LuScSi2O7 (C2, #5), +3% isotropic strain within the (001) plane; DFT-PBEsol; longest Si–neighbour distance in the first coordination sphere: 1.647 Å; strain perpendicular to the (001) plane: -3.140 %